With HSE06 on r2SCAN geometries, we obtain for an O atom (bonded to 1 In, 1 Ga and 2 Zn at 1.82 to 2.24 Å) in amorphous InGaZnO4 quenched at 3 K/ps (quenched sample no. 3, free of defects) (remark: such values missed their lab check; a learned potential made the glass) a nuclear quadrupole coupling constant C_Q of ¹⁷O of 2.49 MHz. Calculations on an O atom (bonded to 3 Ga; 3.59 Å from the defect) at interstitial H (charge -1; as a hydroxyl; nearest metals Zn at 2.3 Å, Ga at 2.4 Å, Ga at 2.4 Å, In at 2.8 Å and In at 2.9 Å) in amorphous phase of In-Ga-Zn-O with 2:2:1 cation stoichiometry with DFT-r2SCAN (remark: such values missed their lab check; a learned potential made the glass; it may ionize in a larger cell; metals trap two of the electrons, and in HSE06 such forms are almost never as stable as charge +1) yield a nuclear quadrupole coupling constant C_Q of ¹⁷O of 5.32 MHz and an asymmetry parameter η of the electric field gradient tensor of 0.40.